[HSE] orthorhombic ordered Ba0.5Sr0.5Hf0.5Ti0.5O3 [Pmmm] (remark: doubtful: it includes the strain energy of another functional's geometry): relative energy vs. P42/mmc ordering = -1.939 meV/atom